Relaxed structures from a DFT study of randomly placed Si atoms on Al sites in IrAl (Pm-3m); 2.8 per 100 lattice sites, or 6% of the Al sites

They can include metastable forms, forms that only their symmetry keeps from distorting, and reference structures, such as a clean host or a free molecule. Many lattices were held, and may come from another functional. Learned potentials proposed many of the starting structures, and made any amorphous part.

A periodic cell (100 Al, 106 Ir and 6 Si atoms), relaxed in PBEsol with the lattice free:
212
Lattice="0.0046 -11.9527 5.9779 2.9912 -5.9787 -11.9582 14.9642 2.9849 2.9938" pbc="T T T"
Ir 2.99 -5.978 -11.953
Al 4.489 -7.474 -10.491
Ir 3.021 -8.941 -8.942
Ir 5.957 -8.938 -8.931
Ir 3.023 -6.008 -8.933
Ir 5.962 -6.007 -8.935
Ir 9.003 -5.951 -8.932
Ir 11.944 -5.956 -8.941
Al 4.494 -13.449 -7.471
Al 4.499 -10.486 -7.47
Al 7.479 -10.455 -7.499
Al 10.469 -10.459 -7.468
Si 4.489 -7.474 -7.469
Al 7.509 -7.475 -7.497
Al 10.469 -7.508 -7.465
Al 13.467 -7.473 -7.475
Al 4.488 -4.46 -7.467
Al 7.45 -4.488 -7.469
Si 10.475 -4.486 -7.464
Al 13.493 -4.486 -7.473
Al 16.463 -4.487 -7.468
Ir 2.998 -14.942 -5.977
Ir 5.993 -14.939 -5.974
Ir 11.967 -11.961 -5.976
Ir 3.001 -11.95 -5.979
Ir 6.018 -11.919 -5.951
Ir 8.954 -11.927 -5.952
Ir 11.967 -8.965 -5.98
Ir 14.965 -8.967 -5.977
Ir 3.035 -8.932 -6.013
Ir 6.01 -8.939 -5.956
Ir 2.999 -5.98 -5.982
Ir 5.981 -6.043 -5.982
Ir 8.972 -5.984 -5.974
Ir 11.934 -5.951 -6.007
Ir 14.963 -5.983 -5.976
Ir 5.984 -2.99 -5.978
Ir 9.006 -3.025 -6.007
Ir 11.944 -3.018 -6.001
Ir 14.961 -2.991 -5.972
Ir 8.91 -8.962 -5.918
Ir 2.964 -3.026 -5.949
Al 4.493 -16.439 -4.482
Al 7.485 -16.446 -4.476
Al 7.496 -13.489 -4.482
Al 10.473 -13.452 -4.484
Al 13.462 -13.459 -4.483
Al 4.495 -13.445 -4.484
Al 4.467 -10.455 -4.487
Si 7.478 -10.495 -4.484
Al 10.501 -10.458 -4.483
Al 13.475 -10.463 -4.482
Al 16.461 -10.464 -4.482
Al 4.464 -7.474 -4.458
Al 10.501 -7.475 -4.485
Al 13.467 -7.471 -4.487
Al 16.464 -7.475 -4.483
Si 7.487 -7.432 -4.488
Si 1.5 -4.484 -4.487
Al 4.519 -4.489 -4.486
Al 7.483 -4.456 -4.49
Al 10.473 -4.488 -4.455
Al 13.465 -4.483 -4.481
Al 16.432 -4.485 -4.48
Al 10.47 -1.497 -4.481
Al 13.464 -1.502 -4.483
Al 16.463 -1.501 -4.508
Ir 6.046 -8.967 -3.057
Ir 9.005 -14.967 -2.962
Ir 11.947 -14.967 -2.964
Ir 2.998 -14.945 -2.987
Ir 5.993 -14.943 -2.988
Ir 14.963 -14.944 -2.989
Ir 3.002 -11.954 -2.989
Ir 11.969 -11.961 -2.989
Ir 14.964 -11.959 -2.985
Ir 6.013 -11.925 -3.013
Ir 8.955 -11.928 -3.016
Ir 3.002 -8.963 -2.989
Ir 8.928 -8.967 -3.042
Ir 11.967 -8.967 -2.987
Ir 14.967 -8.967 -2.988
Ir 6.01 -6.011 -3.019
Ir 8.95 -6.012 -3.018
Ir 11.969 -5.979 -2.99
Ir 14.967 -5.978 -2.988
Ir 2.969 -5.948 -3.023
Ir 2.971 -3.018 -3.016
Ir 5.979 -2.99 -2.99
Ir 8.978 -2.99 -2.991
Ir 11.975 -2.992 -2.992
Ir 14.997 -2.963 -2.957
Al 13.468 -13.452 -1.493
Al 16.468 -13.455 -1.49
Al 4.49 -13.447 -1.495
Al 7.487 -13.448 -1.497
Al 10.475 -13.419 -1.498
Al 1.499 -10.462 -1.494
Al 4.5 -10.457 -1.502
Al 7.484 -10.457 -1.471
Al 10.472 -10.455 -1.5
Al 13.47 -10.463 -1.492
Al 16.462 -10.464 -1.492
Al 1.498 -7.469 -1.495
Al 4.493 -7.472 -1.502
Al 7.483 -7.478 -1.467
Al 10.472 -7.478 -1.499
Al 13.469 -7.476 -1.491
Al 16.463 -7.475 -1.496
Al 1.5 -4.482 -1.465
Al 4.492 -4.488 -1.499
Al 7.482 -4.488 -1.493
Al 10.473 -4.489 -1.493
Al 13.47 -4.483 -1.491
Al 16.462 -4.515 -1.495
Al 1.498 -1.497 -1.498
Al 4.487 -1.499 -1.497
Al 7.48 -1.524 -1.491
Al 10.471 -1.495 -1.492
Al 13.44 -1.497 -1.49
Ir 3.002 -11.959 -0.003
Ir 5.986 -11.959 -0.002
Ir 8.982 -11.962 0.001
Ir 11.973 -11.961 0.004
Ir 14.966 -11.959 0.007
Ir 3 -8.965 -0.004
Ir 5.982 -8.965 -0.004
Ir 8.985 -8.966 -0.001
Ir 11.97 -8.97 0
Ir 14.968 -8.97 0.003
Ir 2.998 -5.978 -0.004
Ir 5.983 -5.979 -0.004
Ir 8.981 -5.979 -0.004
Ir 11.971 -5.979 -0.001
Ir 14.967 -5.977 0.002
Ir 2.999 -2.988 0.003
Ir 5.981 -2.987 0.004
Ir 8.981 -2.986 0.004
Ir 11.974 -2.991 0.004
Ir 14.994 -2.966 -0.024
Ir 3.001 -0.003 0.01
Ir 6.008 0.021 -0.018
Ir 8.952 0.023 -0.02
Ir 11.969 -0.002 0.009
Ir 14.992 -0.03 -0.021
Al 1.501 -13.421 1.493
Al 4.494 -13.446 1.5
Al 7.49 -13.447 1.494
Al 1.501 -10.456 1.492
Al 4.495 -10.461 1.498
Al 7.482 -10.462 1.471
Al 10.475 -10.463 1.499
Al 13.475 -10.467 1.499
Al 16.464 -10.466 1.5
Al 1.499 -7.472 1.492
Al 4.495 -7.477 1.499
Al 7.483 -7.475 1.5
Al 10.474 -7.477 1.5
Al 13.468 -7.474 1.494
Al 1.499 -4.481 1.498
Al 4.484 -4.48 1.496
Al 7.483 -4.487 1.493
Al 10.478 -4.486 1.497
Al 13.472 -4.482 1.492
Al 4.497 -1.485 1.498
Al 7.482 -1.491 1.496
Al 10.467 -1.489 1.499
Al 13.471 -1.499 1.495
Al 7.481 1.493 1.497
Al 10.468 1.493 1.5
Al 13.471 1.488 1.495
Ir 3.002 -11.96 2.99
Ir 11.975 -11.958 2.988
Ir 14.994 -11.985 3.017
Ir 6.015 -11.929 3.017
Ir 8.956 -11.93 3.016
Ir 3.001 -8.963 2.99
Ir 6.016 -8.992 3.022
Ir 8.954 -8.994 3.018
Ir 11.971 -8.969 2.989
Ir 14.965 -8.974 2.991
Ir 0.005 -5.971 2.988
Ir 2.997 -5.974 2.993
Ir 5.985 -5.98 2.994
Ir 8.979 -5.982 2.991
Ir 11.973 -5.981 2.99
Ir 14.966 -5.98 2.99
Ir 5.984 -2.987 2.992
Ir 8.977 -2.986 2.991
Ir 11.972 -2.989 2.99
Ir 14.964 -2.992 2.99
Ir 11.969 -0.003 2.99
Ir 14.962 -0.003 2.994
Al 1.499 -10.458 4.485
Al 4.467 -10.46 4.486
Si 7.486 -10.462 4.481
Al 10.506 -10.461 4.486
Al 13.475 -10.465 4.488
Al 4.494 -7.471 4.488
Al 10.476 -7.475 4.484
Al 13.47 -7.473 4.487
Al 7.479 -7.441 4.489
Al 10.478 -4.485 4.483
Al 13.467 -4.486 4.487
Al 13.473 -1.493 4.492
Ir 6.015 -8.99 5.96
Ir 8.956 -8.99 5.959
Ir 11.97 -8.967 5.984
Ir 14.966 -8.972 5.985
Ir 11.97 -5.98 5.981
Ir 14.968 -5.979 5.982
Al 13.471 -7.47 7.477

A periodic cell (100 Al, 106 Ir and 6 Si atoms), relaxed in PBEsol with the lattice free:
212
Lattice="-2.9883 11.9739 5.9883 2.987 -5.9812 11.9642 14.9321 2.9907 0.0009" pbc="T T T"
Al 1.494 1.526 1.497
Al 4.483 1.5 1.489
Al 7.46 1.502 1.491
Al 10.448 1.497 1.496
Al 7.461 4.49 1.524
Al 10.451 4.489 1.504
Al 13.44 4.484 1.498
Ir 2.954 -0.022 2.96
Ir 5.969 0.004 2.989
Ir 14.932 2.942 2.992
Ir -0.001 2.993 2.989
Ir 2.99 2.992 2.986
Ir 5.969 2.994 2.986
Ir 8.965 2.996 2.985
Ir 11.974 2.968 3.02
Ir 0.029 6.015 3.02
Ir 2.965 6.011 3.012
Ir 5.997 6.012 3.014
Ir 8.934 6.011 3.015
Ir 11.941 5.98 2.99
Al 1.518 -1.492 4.513
Al 4.48 -1.492 4.485
Al 1.491 1.493 4.486
Al 4.474 1.493 4.483
Al 7.462 1.495 4.489
Al 10.426 1.496 4.487
Si 13.438 1.498 4.489
Al 1.494 4.463 4.488
Al 4.479 4.494 4.494
Al 7.466 4.46 4.493
Al 10.452 4.49 4.49
Al 13.441 4.513 4.484
Al -1.522 7.486 4.492
Si 1.484 7.489 4.495
Al 4.479 7.485 4.49
Si 7.473 7.487 4.493
Al 10.479 7.483 4.489
Al 13.443 7.488 4.489
Al 7.463 10.503 4.49
Al 10.449 10.477 4.495
Ir 2.985 0.007 5.981
Ir 5.971 0.004 5.988
Ir 8.963 0.004 5.99
Ir 11.971 0.026 5.962
Ir 14.901 0.026 5.951
Ir -0.001 2.995 5.984
Ir 2.988 2.997 5.982
Ir 5.97 2.997 5.986
Ir 8.965 2.997 5.989
Ir 11.97 2.966 5.958
Ir 14.902 2.967 5.952
Ir 0.028 6.022 5.956
Ir 2.961 6.013 5.958
Ir 5.996 6.013 5.96
Ir 8.934 6.013 5.958
Ir 11.942 5.983 5.986
Ir -0.004 8.983 5.989
Ir 2.954 8.953 5.959
Ir 5.995 8.957 5.962
Ir 8.934 8.957 5.963
Ir 11.943 8.985 5.989
Ir -2.955 11.949 6.021
Ir -0.029 11.948 6.018
Ir 2.984 11.974 5.992
Ir 5.969 11.973 5.993
Ir 8.96 11.967 5.993
Ir 11.977 12 6.023
Al 10.453 -1.492 7.449
Al 1.491 -1.494 7.478
Al 4.481 -1.495 7.481
Al 7.469 -1.496 7.453
Al 1.488 1.497 7.475
Al 4.483 1.498 7.485
Al 7.47 1.493 7.487
Al 10.451 1.492 7.484
Al 13.433 1.493 7.512
Al 1.493 4.493 7.478
Al 4.477 4.5 7.471
Al 7.464 4.493 7.478
Al 10.455 4.491 7.472
Al 13.438 4.488 7.479
Al 1.489 7.487 7.51
Al 4.478 7.485 7.478
Al 7.465 7.485 7.511
Al 10.45 7.483 7.481
Al 13.443 7.484 7.477
Si -1.492 10.475 7.481
Al 1.518 10.477 7.483
Al 4.482 10.468 7.476
Al 7.469 10.48 7.489
Al 10.449 10.476 7.482
Al 13.435 10.452 7.486
Al 10.426 13.47 7.461
Ir -0.037 9.011 8.944
Ir 2.989 -2.994 8.972
Ir 6.005 -2.968 9
Ir 8.96 -2.938 9.028
Ir 8.961 -0.051 9.028
Ir 2.989 0.004 8.971
Ir 6.005 -0.022 9
Ir 11.913 -0.024 8.996
Ir 14.93 -0.001 8.969
Ir 0 2.997 8.972
Ir 2.988 2.996 8.973
Ir 5.973 2.993 8.974
Ir 8.96 2.992 8.971
Ir 11.943 2.99 8.971
Ir 14.932 2.994 8.971
Ir -0.003 5.993 8.974
Ir 2.986 5.989 8.972
Ir 5.968 5.986 8.973
Ir 8.961 5.986 8.973
Ir 11.945 5.986 8.973
Ir 2.983 8.982 8.976
Ir 5.969 8.984 8.975
Ir 8.96 8.988 8.975
Ir 11.945 8.985 8.976
Ir 5.974 11.974 8.976
Ir 8.991 11.999 9.009
Ir 11.944 12.022 8.979
Al 4.483 -4.484 10.472
Al 4.448 -1.495 10.469
Si 7.429 -1.496 10.469
Si 10.491 -1.497 10.472
Al 13.471 -1.494 10.47
Al 16.434 -1.5 10.475
Al 1.492 1.501 10.47
Al 4.482 1.5 10.467
Al 7.471 1.528 10.469
Al 10.448 1.525 10.469
Al 13.438 1.497 10.475
Al 16.421 1.497 10.471
Al 1.493 4.493 10.473
Al 4.478 4.492 10.473
Al 7.465 4.498 10.473
Al 10.453 4.497 10.474
Al 13.439 4.492 10.472
Al 1.488 7.488 10.473
Al 4.478 7.483 10.475
Al 7.465 7.483 10.476
Al 10.452 7.479 10.475
Al 13.438 7.482 10.474
Al 4.476 10.48 10.473
Al 7.466 10.48 10.472
Al 10.455 10.453 10.471
Al 13.435 10.479 10.474
Ir 6.007 -2.966 11.943
Ir 11.916 -2.965 11.944
Ir 8.957 -2.935 11.915
Ir 8.957 -0.05 11.917
Ir 6.008 -0.021 11.946
Ir 11.915 -0.024 11.945
Ir 2.989 -2.994 11.968
Ir 14.93 -2.99 11.97
Ir 2.99 0.003 11.971
Ir 14.929 0.001 11.971
Ir 2.987 2.997 11.972
Ir 5.976 2.993 11.974
Ir 8.956 2.993 11.975
Ir 11.946 2.99 11.972
Ir 14.931 2.993 11.97
Ir -0.002 5.993 11.967
Ir 2.985 5.991 11.972
Ir 5.972 5.989 11.974
Ir 8.957 5.989 11.973
Ir 11.946 5.987 11.971
Ir 14.933 5.987 11.97
Ir -0.004 8.98 11.968
Ir 2.982 8.981 11.974
Ir 5.972 8.981 11.975
Ir 8.957 8.984 11.976
Ir 11.944 8.985 11.971
Al 4.485 1.496 13.431
Al 10.447 1.493 13.429
Al 4.482 -1.486 13.461
Al 7.471 -1.48 13.498
Al 1.494 1.502 13.465
Al 7.471 1.495 13.461
Al 13.434 1.496 13.46
Al 16.429 1.505 13.467
Al 1.496 4.491 13.464
Al 4.478 4.492 13.464
Al 7.464 4.485 13.474
Al 10.453 4.493 13.467
Al 13.434 4.488 13.468
Al 1.495 7.489 13.468
Al 4.484 7.492 13.47
Al 7.459 7.492 13.471
Al 10.448 7.488 13.469
Al 13.44 7.486 13.463
Al 10.449 10.479 13.466
Al 13.433 10.48 13.461
Ir 3.016 2.97 14.992
Ir 5.949 2.971 14.982
Ir 8.982 2.97 14.98
Ir 11.918 2.968 14.984
Ir 14.931 2.998 14.958
Ir 0 5.993 14.965
Ir 2.986 5.994 14.962
Ir 5.973 5.99 14.959
Ir 8.954 5.99 14.958
Ir 11.946 5.987 14.961
Ir 14.932 5.989 14.964
Ir 8.926 9.007 14.986
Ir 11.942 8.981 14.961
Al 1.495 4.494 16.427
Al 4.476 4.519 16.458
Al 7.466 4.486 16.455
Al 4.479 7.46 16.463
Al 7.46 7.462 16.459
Al 10.448 7.49 16.457
Al 13.441 7.488 16.457

A periodic cell (100 Al, 106 Ir and 6 Si atoms), relaxed in PBEsol with the lattice free:
212
Lattice="-0.0011 -5.9773 11.9508 -8.975 8.9711 5.9787 -11.9672 -8.9715 -2.9894" pbc="T T T"
Ir -11.961 -8.967 -2.989
Al -13.464 -7.476 -1.493
Al -10.468 -7.473 -1.493
Ir -11.963 -8.967 0.003
Ir -14.958 -5.979 -0.001
Ir -11.96 -5.979 -0.001
Ir -8.953 -5.951 -0.031
Ir -8.952 -3.018 -0.034
Ir -6.009 -3.021 -0.032
Al -13.462 -7.476 1.493
Al -10.473 -7.474 1.496
Al -16.457 -4.487 1.495
Al -13.463 -4.484 1.494
Al -10.471 -4.483 1.492
Al -7.48 -4.487 1.524
Al -4.489 -4.486 1.493
Al -13.464 -1.494 1.498
Al -10.467 -1.499 1.487
Al -7.479 -1.498 1.495
Al -4.493 -1.5 1.491
Al -1.497 -1.494 1.492
Al -4.489 1.496 1.497
Ir -11.991 -11.933 3.016
Ir -11.991 -8.998 3.021
Ir -8.982 -8.97 2.992
Ir -14.96 -5.98 2.991
Ir -11.963 -5.98 2.992
Ir -8.982 -5.981 2.99
Ir -5.981 -5.982 2.988
Ir -17.951 -2.985 2.99
Ir -14.956 -2.986 2.992
Ir -11.967 -2.991 2.991
Ir -8.977 -2.993 2.988
Ir -5.983 -2.992 2.987
Ir -2.995 -2.993 2.991
Ir -17.926 0.036 2.961
Ir -14.983 0.033 2.963
Ir -11.973 0.002 2.99
Ir -8.975 -0.001 2.987
Ir -5.983 -0.002 2.988
Ir -2.993 0.002 2.992
Ir -8.976 2.989 2.988
Ir -5.982 2.991 2.988
Si -13.465 -10.466 4.478
Al -10.439 -10.459 4.497
Al -10.475 -7.477 4.485
Al -7.479 -7.474 4.452
Al -13.463 -7.449 4.454
Al -16.452 -4.489 4.487
Al -13.457 -4.478 4.488
Al -10.472 -4.492 4.494
Al -7.485 -4.484 4.49
Al -4.488 -4.486 4.489
Al -19.442 -1.49 4.48
Al -16.457 -1.494 4.482
Al -13.464 -1.49 4.48
Al -10.472 -1.493 4.453
Al -7.482 -1.495 4.482
Al -4.486 -1.494 4.482
Al -1.496 -1.494 4.454
Al -16.456 1.471 4.512
Al -13.46 1.492 4.488
Al -10.471 1.494 4.484
Al -7.483 1.492 4.485
Al -4.484 1.494 4.486
Al -13.443 4.485 4.475
Al -10.466 4.487 4.485
Al -7.478 4.486 4.483
Ir -11.987 -11.926 5.948
Ir -14.981 3.016 5.947
Ir -14.91 -8.971 5.972
Ir -12.01 -8.971 5.977
Ir -8.955 -8.946 6.004
Ir -14.931 -6.009 6.003
Ir -11.989 -6.008 6.001
Ir -8.955 -6.005 5.999
Ir -6.01 -6.006 5.999
Ir -17.95 -2.988 5.978
Ir -14.956 -2.992 5.974
Ir -11.939 -2.968 6
Ir -9.004 -2.97 5.999
Ir -5.983 -2.996 5.971
Ir -2.969 -2.966 5.999
Ir -17.954 0.005 5.979
Ir -14.953 0.004 5.975
Ir -11.945 -0.024 6
Ir -9.002 -0.026 6
Ir -5.983 0.001 5.974
Ir -2.968 -0.026 6.006
Ir -11.974 2.987 5.976
Ir -8.974 2.987 5.976
Ir -5.982 2.989 5.978
Ir -11.973 5.98 5.978
Ir -8.974 5.983 5.979
Al -13.465 -10.49 7.495
Al -10.471 -10.461 7.469
Al -16.479 -7.477 7.465
Si -13.469 -7.474 7.47
Al -10.472 -7.488 7.47
Si -7.471 -7.468 7.47
Al -4.465 -7.478 7.473
Al -16.455 -4.485 7.467
Al -13.459 -4.453 7.47
Al -10.473 -4.517 7.47
Al -7.482 -4.455 7.468
Al -4.488 -4.485 7.467
Al -1.497 -4.513 7.468
Al -19.45 -1.496 7.475
Al -16.459 -1.495 7.473
Al -13.488 -1.493 7.472
Si -10.472 -1.492 7.472
Al -7.455 -1.494 7.468
Al -4.509 -1.489 7.473
Al -16.456 1.5 7.472
Al -13.464 1.498 7.469
Al -10.473 1.524 7.472
Al -7.482 1.495 7.47
Al -4.486 1.497 7.472
Al -10.471 4.489 7.473
Al -7.478 4.486 7.472
Ir -14.934 -8.938 8.932
Ir -11.989 -8.943 8.934
Ir -14.931 -6.003 8.94
Ir -11.99 -6.004 8.939
Ir -8.953 -6.009 8.937
Ir -6.01 -6.007 8.936
Ir -11.941 -2.97 8.942
Ir -9.003 -2.97 8.938
Ir -2.968 -2.959 8.934
Ir -11.945 -0.027 8.94
Ir -9.002 -0.026 8.938
Ir -11.959 -11.953 8.96
Ir -8.933 -11.95 8.962
Ir -8.933 -8.975 8.963
Ir -6.032 -8.974 8.963
Ir -17.95 -5.978 8.967
Ir -2.999 -5.975 8.963
Ir -17.955 -2.988 8.972
Ir -14.956 -2.992 8.972
Ir -5.981 -2.995 8.964
Ir -14.955 -0.002 8.97
Ir -5.982 0.001 8.964
Ir -11.971 2.988 8.967
Ir -8.974 2.989 8.968
Ir -5.98 2.991 8.965
Ir -8.973 5.981 8.97
Al -10.497 -10.456 10.443
Al -16.452 -4.49 10.426
Al -10.472 -4.491 10.446
Al -4.488 -4.484 10.45
Al -13.469 -10.462 10.46
Si -7.48 -10.466 10.462
Al -16.455 -7.468 10.458
Al -13.47 -7.466 10.493
Al -10.471 -7.474 10.454
Al -4.491 -7.475 10.457
Al -7.479 -7.448 10.484
Al -19.449 -4.482 10.46
Al -13.459 -4.482 10.453
Al -7.483 -4.478 10.451
Al -1.501 -4.484 10.457
Al -16.452 -1.494 10.46
Al -13.47 -1.495 10.467
Al -10.472 -1.493 10.488
Al -7.481 -1.495 10.457
Al -4.485 -1.49 10.458
Al -13.46 1.491 10.455
Al -10.472 1.494 10.457
Al -7.487 1.492 10.454
Al -10.47 4.489 10.463
Al -7.483 4.493 10.465
Ir -14.959 -8.964 11.946
Ir -11.963 -8.966 11.945
Ir -11.968 -5.976 11.944
Ir -8.98 -5.98 11.944
Ir -5.982 -5.98 11.946
Ir -2.994 -5.977 11.949
Ir -11.975 -2.99 11.945
Ir -8.976 -2.993 11.944
Ir -5.982 -2.988 11.946
Ir -2.995 -2.985 11.948
Ir -11.976 -0.001 11.948
Ir -8.974 0.004 11.948
Ir -11.974 2.993 11.949
Ir -17.926 -5.947 11.977
Ir -14.984 -5.95 11.974
Ir -17.933 -3.011 11.982
Ir -14.984 -3.015 11.979
Ir -14.982 0.024 11.98
Ir -5.98 0.004 11.951
Ir -8.973 2.995 11.952
Al -16.456 -7.5 13.447
Al -19.477 -4.471 13.446
Si -16.457 -4.486 13.45
Al -13.44 -4.478 13.45
Al -10.47 -4.481 13.445
Al -7.477 -4.481 13.445
Al -16.455 -1.495 13.424
Al -13.468 -1.495 13.447
Al -10.471 -1.494 13.449
Al -7.479 -1.494 13.445
Al -4.487 -1.488 13.442
Al -10.469 1.494 13.446
Al -7.474 1.504 13.452
Ir -15.008 -2.983 14.943
Ir -11.976 -2.987 14.94
Ir -11.975 0.001 14.939
Ir -8.975 0.006 14.939
Ir -5.984 0.009 14.936
Ir -8.971 2.999 14.942
Al -10.471 1.498 16.437
Al -7.478 1.501 16.436
